First-principles data

initially bare 4H-SiC(11-20), after adsorbing 11.2 HF per nm², 1.07 nm² cell / r2SCAN+rVV10 (remark: a rebuilt layer, which a real surface needn't reach; from a provisional projection) / mean F-Si ICOHP (added F bonded to 1 Si) -8.73 eV / mean F-Si bond order ICOBI (added F bonded to 1 Si) 0.66